Simulation summary

[r²SCAN on HSE06 geometries] monoclinic ZrO2, Se substituting for O, charge +1, spin 1/2, on the O site with 3 Zr at a mean 2.09 Å, about C1 symmetry, nucleus: O with 3 Zr at 2.06 to 2.27 Å, 2.42 Å from the atom with the most spin (remark: this charge is never the stable one; in a test radical the isotropic part was over 25% off the all-electron value): ¹⁷O isotropic hyperfine coupling constant = -56.3 MHz, ¹⁷O anisotropic hfi parameter (A∥ − a)/2 = -36.0 MHz
[PBEsol on HSE06 geometries] monoclinic HfO2 (P21/c, #14), W substituting for Hf paired with Lu substituting for Hf, charge -1, spin 1, about C1 symmetry, nucleus: O with 2 Hf at 2.04 to 2.10 Å and 1 W at 2.07 Å, 2.07 Å from the atom with the most spin: ¹⁷O isotropic hyperfine coupling constant = 3.06 MHz, ¹⁷O anisotropic hfi parameter (A∥ − a)/2 = -2.67 MHz, nuclear quadrupole coupling constant of ¹⁷O = -2.74 MHz, local spin population from Voronoi analysis = 0.089 electrons